Relaxed structures from a DFT study of O on As's site at the As core of the Frank partial of vacancy type in GaAs (F-43m)

They can include metastable forms and reference structures, such as a clean host or a free molecule. Learned potentials proposed many of the starting structures, and made any amorphous part.

The defect in the dipole's cell (As307Ga308O, charge +1), relaxed in r2SCAN:
616
Lattice="21.3215 -21.2769 -1.8854 20.0624 21.2769 1.9412 0 0 16.0337" pbc="T T T"
Ga 10.271 -3.616 -0.067
Ga 26.283 -11.046 0.04
As 26.289 -8.589 0.038
Ga 28.54 -7.632 0.02
As 33.072 -7.48 0.045
Ga 7.862 -6.634 0.036
As 21.707 -5.305 0.048
As 28.516 -5.221 0.028
Ga 24.009 -4.544 0.042
As 7.909 -4.164 0.021
Ga 30.558 -3.892 0.042
Ga 3.349 -2.955 0.029
As 24.103 -2.11 0.04
Ga 29.549 -1.706 0.038
Ga 26.369 -1.229 0.026
As 3.49 -0.47 0.04
As 37.706 -0.356 0.049
As 19.104 -18.34 0.091
Ga 21.492 -17.578 0.096
As 21.578 -15.115 0.074
Ga 23.934 -14.337 0.068
Ga 16.94 -14.09 0.075
As 23.964 -11.875 0.053
As 16.994 -11.621 0.065
Ga 19.341 -10.941 0.062
Ga 12.429 -10.386 0.071
As 19.374 -8.49 0.056
As 12.441 -7.926 0.077
Ga 21.697 -7.751 0.05
Ga 14.799 -7.335 0.068
Ga 35.272 -6.274 0.061
As 14.822 -4.885 0.079
Ga 17.183 -4.315 0.056
As 35.279 -3.745 0.055
Ga 37.635 -2.854 0.058
As 17.236 -1.896 0.076
Ga 19.555 -1.164 0.065
As 12.648 1.887 0.243
Ga 9.486 7.507 1.87
As 14.1 7.632 1.938
As 9.549 9.973 1.914
Ga 11.689 11.306 1.936
Ga 29.69 -10.65 2.038
As 29.764 -8.186 2.043
Ga 25.149 -7.771 2.044
Ga 11.315 -6.929 2.049
As 25.152 -5.32 2.042
As 11.32 -4.43 2.041
Ga 27.414 -4.399 2.031
As 31.891 -4.292 2.046
Ga 13.685 -3.904 2.046
As 4.504 -3.832 2.03
Ga 6.893 -3.157 2.028
As 27.732 -1.966 2.033
As 13.604 -1.433 2.007
Ga 22.995 -1.248 2.047
Ga 16.048 -1.043 2.043
As 7.167 -0.646 2.013
As 34.063 -0.31 2.042
Ga 4.805 0.318 2.017
Ga 31.873 0.993 2.03
As 22.987 1.18 2.049
Ga 25.298 1.954 2.037
As 4.983 2.815 2.028
As 32.156 3.478 2.022
Ga 34.54 4.035 2.023
As 25.306 4.361 2.028
Ga 27.651 4.933 2.022
Ga 20.834 5.302 2.04
As 7.358 6.161 1.964
As 34.648 6.525 2.01
As 27.727 7.367 2.007
As 20.844 7.74 2.001
Ga 30.105 7.875 2.008
Ga 23.161 8.481 2.003
Ga 16.343 8.575 1.977
As 30.124 10.335 1.997
As 23.187 10.924 1.986
As 16.307 11.014 1.961
Ga 25.527 11.608 1.989
Ga 18.613 11.862 1.973
As 25.56 14.056 1.975
As 18.635 14.317 1.961
Ga 20.975 15.103 1.969
As 21.041 17.564 1.96
As 22.682 -18.407 2.105
Ga 17.935 -17.486 2.094
As 25.115 -15.15 2.075
As 18.057 -15.005 2.078
Ga 20.418 -14.274 2.078
Ga 27.455 -14.297 2.052
As 20.474 -11.81 2.065
As 27.471 -11.797 2.051
As 13.543 -11.322 2.064
Ga 22.81 -11.044 2.058
Ga 15.892 -10.696 2.067
As 22.838 -8.586 2.052
As 15.915 -8.239 2.063
Ga 18.266 -7.609 2.059
As 8.966 -7.538 2.05
Ga 31.895 -6.803 2.051
As 18.289 -5.171 2.059
Ga 20.606 -4.449 2.053
Ga 34.054 -2.944 2.052
As 20.685 -2.012 2.055
Ga 38.946 0.456 2.051
As 16.104 1.344 2.121
Ga 18.419 2.102 2.083
Ga 7.403 3.583 2.082
As 18.539 4.524 2.059
Ga 14.022 5.243 2.102
As 11.654 4.582 2.522
As 10.882 6.721 3.712
Ga 12.89 8.211 3.927
As 12.89 10.658 3.94
As 19.964 20.876 3.948
As 12.444 -7.909 4.029
Ga 28.517 -7.599 4.037
Ga 14.796 -7.305 4.048
As 28.504 -5.199 4.042
As 14.811 -4.844 4.035
Ga 24.014 -4.547 4.048
Ga 30.557 -3.89 4.047
Ga 3.35 -2.958 4.025
As 24.106 -2.113 4.05
As 17.218 -1.876 4.036
Ga 29.549 -1.705 4.02
Ga 19.542 -1.158 4.039
Ga 26.373 -1.235 4.046
As 3.498 -0.475 3.998
Ga 1.158 0.397 3.995
As 30.533 0.497 4.039
Ga 35.355 0.514 4.037
As 26.4 1.147 4.047
O 12.899 1.49 3.985
Ga 21.843 2.022 4.041
As 35.616 3.049 4.031
Ga 3.752 3.649 4.005
As 28.738 4.12 4.044
As 21.922 4.455 4.045
Ga 31.126 4.484 4.038
Ga 24.23 5.196 4.048
As 31.21 6.945 4.016
Ga 33.573 7.491 4.017
As 24.277 7.628 4.006
As 17.416 7.739 4.002
Ga 26.617 8.287 3.99
Ga 19.719 8.566 4.006
As 26.648 10.724 3.987
As 19.74 11.019 3.982
Ga 29.022 11.272 3.998
Ga 15.124 11.75 3.964
Ga 22.07 11.791 3.987
As 15.144 14.231 3.952
As 22.117 14.25 3.975
Ga 24.471 14.971 3.981
Ga 17.462 15.122 3.962
As 17.498 17.593 3.951
Ga 19.866 18.398 3.958
As 19.106 -18.342 4.102
Ga 21.494 -17.582 4.109
As 21.577 -15.118 4.085
Ga 23.932 -14.342 4.079
Ga 16.939 -14.097 4.079
As 23.957 -11.878 4.066
As 16.995 -11.627 4.066
Ga 26.271 -11.046 4.054
Ga 19.342 -10.943 4.067
Ga 12.437 -10.371 4.051
As 26.281 -8.587 4.051
As 19.377 -8.492 4.059
Ga 21.701 -7.753 4.056
As 33.078 -7.492 4.05
Ga 7.877 -6.594 4.055
Ga 35.274 -6.275 4.064
As 21.711 -5.307 4.053
Ga 17.178 -4.296 4.054
As 7.933 -4.108 4.061
As 35.279 -3.746 4.053
Ga 10.305 -3.55 4.139
Ga 37.635 -2.853 4.065
Ga 12.711 -0.413 4.122
As 37.705 -0.355 4.054
Ga 8.225 0.139 4.137
As 19.532 1.273 4.076
Ga 14.774 2.045 4.074
As 8.709 2.585 4.053
As 15.094 4.439 4.1
Ga 17.39 5.295 4.055
Ga 11.406 2.852 4.286
As 10.386 -1.091 4.768
Ga 28.615 1.829 4.799
Ga 9.564 7.279 5.826
As 9.608 9.834 5.85
As 7.35 6.127 5.913
Ga 11.689 11.284 5.937
As 27.487 -11.816 6.045
Ga 29.72 -10.696 5.974
As 15.911 -8.247 6.041
As 29.777 -8.215 6.013
Ga 31.893 -6.803 6.046
As 11.405 -4.621 6.046
Ga 27.413 -4.391 6.049
Ga 13.728 -3.942 6.05
As 4.469 -3.842 6.037
As 20.654 -2.019 6.048
As 27.751 -1.961 6.046
Ga 22.97 -1.258 6.047
As 34.124 -0.341 6.05
Ga 4.661 0.342 6.027
Ga 31.933 0.871 6.04
As 22.935 1.169 6.04
Ga 25.219 1.912 6.036
As 4.984 2.819 5.993
As 32.154 3.414 6.03
Ga 7.434 3.58 5.993
Ga 34.526 4.025 6.033
As 25.348 4.342 6.032
Ga 27.677 5.066 6.027
Ga 20.808 5.298 6.043
As 34.646 6.517 6.023
As 13.999 7.516 5.972
As 27.714 7.465 6.013
As 20.859 7.738 6.005
Ga 30.109 7.895 6.014
Ga 16.255 8.512 5.998
Ga 23.175 8.49 6.006
As 30.134 10.352 6.003
As 23.197 10.933 5.992
As 16.283 10.972 5.974
Ga 25.543 11.605 5.996
Ga 18.592 11.841 5.982
As 25.578 14.064 5.988
As 18.625 14.303 5.968
Ga 20.968 15.096 5.974
As 21.039 17.559 5.962
As 22.702 -18.404 6.113
Ga 17.932 -17.486 6.101
As 25.134 -15.15 6.08
As 18.054 -15.004 6.086
Ga 20.414 -14.273 6.085
Ga 27.49 -14.322 6.058
As 20.472 -11.809 6.073
As 13.533 -11.3 6.068
Ga 22.806 -11.041 6.068
Ga 15.89 -10.701 6.061
As 22.837 -8.584 6.061
Ga 25.147 -7.766 6.054
As 8.975 -7.553 6.054
Ga 18.261 -7.614 6.058
Ga 11.354 -7.058 6.057
As 25.153 -5.316 6.053
As 18.282 -5.178 6.051
Ga 20.599 -4.454 6.053
As 31.891 -4.288 6.051
Ga 6.832 -3.15 6.059
Ga 34.069 -2.96 6.058
As 13.833 -1.479 6.065
Ga 16.197 -1.022 6.079
As 6.92 -0.625 6.077
Ga 38.954 0.453 6.059
As 16.017 1.376 6.113
Ga 18.363 2.116 6.062
As 18.501 4.537 6.077
Ga 13.924 5.081 6.128
As 12.173 3.405 6.501
As 10.389 -1.139 7.308
Ga 28.615 1.83 7.271
Ga 10.276 -3.584 7.948
As 10.713 6.825 7.892
Ga 28.541 -7.632 8.033
Ga 14.807 -7.361 8.044
As 28.516 -5.221 8.043
As 14.835 -4.923 8.025
As 7.917 -4.153 8.038
Ga 3.349 -2.952 8.043
As 24.105 -2.111 8.047
Ga 26.371 -1.231 8.038
Ga 8.331 0.209 7.957
Ga 1.155 0.401 8.033
As 30.531 0.496 8.038
As 26.401 1.151 8.029
As 19.557 1.262 8.033
Ga 21.86 2.019 8.046
As 35.614 3.046 8.038
Ga 3.788 3.651 8.001
As 28.739 4.125 8.012
As 21.924 4.453 8.039
Ga 31.127 4.485 8.017
Ga 24.231 5.195 8.015
As 31.211 6.946 8.016
Ga 33.57 7.506 8.019
As 24.273 7.626 8.015
As 17.455 7.785 7.998
Ga 12.831 8.188 7.967
Ga 26.613 8.282 8.033
Ga 19.75 8.59 8.001
As 12.873 10.647 7.954
As 26.642 10.718 8.011
As 19.753 11.035 7.987
Ga 29.013 11.264 8.005
Ga 15.109 11.748 7.969
Ga 22.078 11.798 7.993
As 15.14 14.235 7.959
As 22.113 14.252 7.981
Ga 24.463 14.967 7.985
Ga 17.461 15.124 7.968
As 17.501 17.596 7.958
Ga 19.874 18.402 7.965
As 19.99 20.881 7.955
As 19.105 -18.339 8.107
Ga 21.494 -17.577 8.108
As 21.578 -15.114 8.089
Ga 23.934 -14.337 8.08
Ga 16.94 -14.089 8.087
As 23.964 -11.875 8.069
As 16.993 -11.62 8.071
Ga 26.284 -11.045 8.052
Ga 19.341 -10.942 8.074
Ga 12.427 -10.386 8.082
As 26.29 -8.588 8.054
As 19.374 -8.492 8.064
As 12.441 -7.927 8.084
Ga 21.697 -7.752 8.063
As 33.07 -7.471 8.061
Ga 7.867 -6.626 8.054
Ga 35.272 -6.27 8.076
As 21.707 -5.306 8.057
Ga 24.01 -4.546 8.054
Ga 17.189 -4.324 8.062
Ga 30.558 -3.894 8.056
As 35.278 -3.742 8.072
Ga 37.636 -2.853 8.074
As 17.251 -1.907 8.082
Ga 29.549 -1.707 8.053
Ga 19.564 -1.169 8.07
Ga 12.712 -0.555 8.067
As 3.491 -0.467 8.054
As 37.706 -0.356 8.066
Ga 35.355 0.512 8.062
As 8.578 2.817 8.067
Ga 17.411 5.36 8.098
Ga 14.981 2.119 8.235
Ga 10.693 4.324 8.212
As 15.144 4.521 8.158
As 12.625 1.77 8.882
Ga 9.47 7.545 9.842
As 9.537 10.003 9.913
Ga 11.686 11.318 9.948
Ga 29.685 -10.641 10.049
Ga 27.414 -4.402 10.049
Ga 13.729 -4.112 10.042
As 4.499 -3.832 10.044
Ga 6.887 -3.167 10.043
As 27.73 -1.968 10.05
As 13.713 -1.716 10.024
As 7.162 -0.653 10.025
Ga 4.804 0.317 10.033
Ga 31.87 0.993 10.048
As 22.999 1.178 10.046
Ga 25.306 1.953 10.044
As 4.973 2.818 10.038
As 32.155 3.477 10.038
Ga 34.54 4.035 10.039
As 25.308 4.361 10.037
Ga 27.652 4.932 10.035
Ga 20.845 5.308 10.049
As 7.353 6.179 9.975
As 34.648 6.525 10.025
As 27.727 7.367 10.021
As 14.095 7.644 9.968
As 20.853 7.746 10.017
Ga 30.105 7.873 10.021
Ga 23.168 8.486 10.018
Ga 16.341 8.583 9.995
As 30.124 10.333 10.01
As 23.192 10.93 10.001
As 16.308 11.022 9.978
Ga 25.531 11.614 10.005
Ga 18.614 11.867 9.987
As 25.565 14.063 9.992
As 18.636 14.322 9.976
Ga 20.976 15.106 9.983
As 21.042 17.566 9.975
As 22.675 -18.406 10.121
Ga 17.936 -17.482 10.11
As 25.11 -15.147 10.09
As 18.056 -15 10.095
Ga 20.418 -14.271 10.094
Ga 27.446 -14.289 10.064
As 20.473 -11.807 10.081
As 27.468 -11.792 10.068
As 13.542 -11.325 10.076
Ga 22.81 -11.042 10.075
Ga 15.893 -10.704 10.075
As 22.836 -8.584 10.068
As 15.916 -8.252 10.062
As 29.763 -8.179 10.06
Ga 25.148 -7.771 10.061
As 8.957 -7.559 10.064
Ga 18.266 -7.621 10.069
Ga 11.304 -6.953 10.061
Ga 31.893 -6.797 10.068
As 25.149 -5.319 10.059
As 18.296 -5.185 10.064
As 11.319 -4.466 10.05
Ga 20.61 -4.454 10.063
As 31.889 -4.287 10.064
Ga 34.053 -2.941 10.069
As 20.699 -2.018 10.059
Ga 23.005 -1.25 10.057
Ga 16.094 -1.085 10.075
As 34.062 -0.309 10.059
Ga 38.945 0.457 10.068
As 16.282 1.304 10.095
Ga 18.544 2.094 10.072
Ga 7.375 3.612 10.053
As 18.558 4.523 10.07
Ga 13.996 5.255 10.171
As 11.58 4.715 10.639
As 12.801 1.447 11.415
As 10.844 6.857 11.729
Ga 12.89 8.261 11.944
As 12.444 -7.928 12.043
Ga 3.347 -2.959 12.041
As 17.268 -1.918 12.05
Ga 29.547 -1.705 12.04
As 3.494 -0.475 12.012
Ga 1.155 0.398 12.012
Ga 15.087 2.098 12.03
As 35.616 3.05 12.048
Ga 3.741 3.654 12.016
As 31.208 6.942 12.032
Ga 33.571 7.489 12.031
As 24.279 7.626 12.021
As 17.444 7.777 12.016
Ga 26.617 8.282 12.005
Ga 19.743 8.589 12.022
As 12.892 10.694 11.96
As 26.643 10.716 12.002
As 19.75 11.035 11.998
Ga 29.016 11.257 12.012
Ga 15.13 11.766 11.98
Ga 22.077 11.799 12.003
As 15.146 14.243 11.969
As 22.118 14.255 11.99
Ga 24.471 14.971 11.997
Ga 17.464 15.127 11.978
As 17.499 17.597 11.968
Ga 19.867 18.401 11.974
As 19.964 20.879 11.964
As 19.105 -18.339 12.12
Ga 21.493 -17.58 12.128
As 21.576 -15.116 12.104
Ga 23.931 -14.34 12.099
Ga 16.938 -14.091 12.098
As 23.957 -11.876 12.084
As 16.991 -11.62 12.088
Ga 26.272 -11.045 12.075
Ga 19.34 -10.942 12.086
Ga 12.432 -10.384 12.066
As 26.281 -8.586 12.07
As 19.372 -8.492 12.079
Ga 21.697 -7.751 12.074
Ga 28.519 -7.603 12.061
As 33.074 -7.482 12.071
Ga 14.811 -7.371 12.076
Ga 7.852 -6.638 12.068
Ga 35.274 -6.271 12.083
As 21.707 -5.305 12.073
As 28.503 -5.202 12.063
As 14.842 -4.939 12.066
Ga 24.011 -4.546 12.066
Ga 17.194 -4.334 12.071
As 7.89 -4.166 12.069
Ga 30.555 -3.89 12.067
As 35.279 -3.743 12.072
Ga 37.636 -2.852 12.083
As 24.104 -2.111 12.07
Ga 19.579 -1.172 12.056
Ga 26.372 -1.235 12.064
Ga 12.705 -0.845 12.088
As 37.705 -0.354 12.071
Ga 8.231 0.096 12.148
As 30.528 0.498 12.057
Ga 35.355 0.515 12.055
As 26.389 1.148 12.069
As 19.604 1.258 12.084
Ga 21.894 2.019 12.057
As 8.565 2.594 12.086
As 28.735 4.118 12.061
As 15.191 4.487 12.113
As 21.937 4.453 12.054
Ga 31.122 4.482 12.054
Ga 24.239 5.196 12.06
Ga 17.455 5.348 12.07
Ga 10.258 -3.653 12.159
Ga 11.06 2.943 12.266
As 10.339 -1.234 12.78
Ga 28.606 1.828 12.819
Ga 9.538 7.318 13.841
As 7.333 6.143 13.933
As 9.598 9.858 13.872
Ga 29.723 -10.704 14.011
As 29.779 -8.221 14.04
Ga 4.654 0.336 14.043
As 4.947 2.819 14.019
As 32.153 3.415 14.047
Ga 7.36 3.604 14.04
Ga 27.675 5.063 14.045
As 34.645 6.518 14.04
As 13.99 7.504 13.98
As 27.71 7.461 14.031
As 20.868 7.739 14.02
Ga 30.106 7.888 14.031
Ga 16.255 8.51 14.01
Ga 23.179 8.486 14.023
As 30.129 10.342 14.02
As 23.19 10.926 14.009
As 16.281 10.972 13.989
Ga 11.686 11.299 13.959
Ga 25.533 11.588 14.013
Ga 18.593 11.841 13.999
As 25.557 14.04 14.004
As 18.624 14.303 13.985
Ga 20.967 15.096 13.99
As 21.037 17.559 13.979
As 22.696 -18.405 14.136
Ga 17.931 -17.484 14.119
As 25.133 -15.15 14.102
As 18.053 -15.001 14.105
Ga 20.413 -14.271 14.104
Ga 27.488 -14.32 14.09
As 20.47 -11.807 14.092
As 27.486 -11.816 14.069
As 13.532 -11.301 14.088
Ga 22.805 -11.04 14.087
Ga 15.889 -10.702 14.096
As 22.835 -8.582 14.08
As 15.909 -8.249 14.095
Ga 25.145 -7.765 14.073
As 8.966 -7.571 14.07
Ga 18.26 -7.619 14.085
Ga 11.35 -7.09 14.075
Ga 31.892 -6.802 14.07
As 25.15 -5.314 14.072
As 18.284 -5.184 14.085
As 11.406 -4.663 14.07
Ga 20.6 -4.455 14.079
Ga 27.411 -4.39 14.069
As 31.89 -4.287 14.071
Ga 13.752 -4.051 14.077
As 4.461 -3.849 14.054
Ga 6.826 -3.172 14.071
Ga 34.069 -2.958 14.077
As 20.659 -2.02 14.082
As 27.747 -1.96 14.067
As 13.887 -1.624 14.053
Ga 22.974 -1.258 14.073
Ga 16.229 -1.054 14.064
As 6.912 -0.641 14.087
As 34.122 -0.34 14.067
Ga 38.954 0.455 14.077
Ga 31.931 0.873 14.057
As 22.931 1.17 14.083
As 16.157 1.348 14.086
Ga 25.215 1.911 14.068
Ga 18.463 2.106 14.072
Ga 34.525 4.027 14.05
As 25.345 4.34 14.051
As 18.545 4.533 14.08
Ga 14.016 5.065 14.144
Ga 20.839 5.299 14.057
As 12.038 3.522 14.486
As 10.362 -1.197 15.297
Ga 28.612 1.831 15.293
Ga 12.683 -0.519 15.863
As 10.688 6.853 15.906
Ga 8.324 0.189 15.964
Ga 3.777 3.653 16.035
As 28.738 4.126 16.032
Ga 31.126 4.485 16.036
Ga 24.23 5.191 16.039
As 31.21 6.946 16.035
Ga 33.569 7.506 16.038
As 24.269 7.621 16.035
As 17.464 7.795 16.008
Ga 12.834 8.184 15.98
Ga 19.759 8.595 16.014
As 12.872 10.644 15.967
As 26.636 10.708 16.029
As 19.754 11.037 16.004
Ga 29.007 11.251 16.024
Ga 15.11 11.746 15.986
Ga 22.078 11.797 16.01
As 15.14 14.233 15.977
As 22.109 14.25 15.999
Ga 24.457 14.959 16.002
Ga 17.461 15.123 15.986
As 17.501 17.596 15.976
Ga 19.874 18.402 15.983
As 19.988 20.881 15.973
Ga 1.154 0.399 16.052
As 30.531 0.497 16.056
Ga 35.356 0.513 16.079
As 26.4 1.152 16.057
As 19.532 1.266 16.103
Ga 21.842 2.018 16.094
Ga 15.055 2.122 16.12
As 8.545 2.816 16.077
As 35.614 3.047 16.055
As 21.923 4.45 16.067
Ga 17.465 5.376 16.09
Ga 26.61 8.275 16.052
As 15.215 4.515 16.154
Ga 10.594 4.38 16.254
